Calculated properties

When tetragonal Sr2Ir2InSi (P4mm) is calculated with GGA-PBEsol, the D(E) averaged from about 0.4 eV below to about 0.4 eV above EF is 0.465 states/eV per atom.

We ran GGA-PBEsol on rhombohedral Cr2MoRu (R-3m) (constrained to the Cr2MoFe lattice) and found that its D(E) averaged from about 0.4 eV below to about 0.4 eV above EF is 1.462 states/eV per atom and its highest Γ-point phonon frequency of the simulation cell is 268.2 cm⁻¹.

When orthorhombic NbV3Ni8 (Immm) ((001) plane strained biaxially by +1%) is calculated with HSE, the D(E) averaged from about 0.4 eV below to about 0.4 eV above EF is 0.369 states/eV per atom, the elastic strain energy is 3.277 meV/atom and the ⟨σ∥⟩ (tension positive) is 4.364 GPa.

We ran rVV10 on monoclinic PdNb2S4Te2 (C2/m) and found that its D(E) averaged from about 0.4 eV below to about 0.4 eV above EF is 0.274 states/eV per atom, its Hill shear modulus is 16.43 GPa, its modulus of elasticity (Hill average) is 43.08 GPa, its highest Γ-point phonon frequency of the simulation cell is 347.2 cm⁻¹ and its polycrystalline Poisson's ratio ν (Hill average) is 0.311.

When rhombohedral CrMo3Ru2 (R-3m) is calculated with HSE12s, the D(E) averaged from about 0.4 eV below to about 0.4 eV above EF is 0.560 states/eV per atom, the Hill shear modulus is 122.6 GPa, the modulus of elasticity (Hill average) is 321.5 GPa, the highest Γ-point phonon frequency of the simulation cell is 396.8 cm⁻¹, the mixing energy relative to Cr2Ru and Mo2Ru in the Fd-3m structure is -14.71 meV/atom and the polycrystalline Poisson's ratio ν (Hill average) is 0.311.

When triclinic NbW4Mo (P-1) is calculated with BEEF-vdW, the D(E) averaged from about 0.4 eV below to about 0.4 eV above EF is 0.435 states/eV per atom.

We ran SCAN on ZrMoS4 (Pmmn) (+1.2% uniaxial strain along [100]) and found that its D(E) averaged from about 0.4 eV below to about 0.4 eV above EF is 0.547 states/eV per atom.

We ran rev-vdW-DF2 on orthorhombic ScZrRuCu (Imm2) and found that its D(E) averaged from about 0.4 eV below to about 0.4 eV above EF is 0.688 states/eV per atom.

When YMn2Si2 (Fmmm) is calculated with HISS, the D(E) averaged from about 0.4 eV below to about 0.4 eV above EF is 0.230 states/eV per atom, the spin polarization near the Fermi level is -27.90 % and the maximum local spin moment is 4.199 Bohr magnetons. Experimentally, YMn2Si2 (I4/mmm) has an ordered moment of 2.4 μB (for Mn).

When tetragonal BaCaSr4In2O2 (I4/mmm) is calculated with HSE, the D(E) averaged from about 0.4 eV below to about 0.4 eV above EF is 0.504 states/eV per atom and the highest Γ-point phonon frequency of the simulation cell is 303.2 cm⁻¹.

When trigonal Zr3Al3Si2C4 (P-3m1) (constrained to the Ti3Al3Si2C4 lattice) is calculated with HSE, the D(E) averaged from about 0.4 eV below to about 0.4 eV above EF is 0.180 states/eV per atom.

We ran SOGGA on In2Sc3P3N2 (C2/m) and found that its D(E) averaged from about 0.4 eV below to about 0.4 eV above EF is 0.163 states/eV per atom.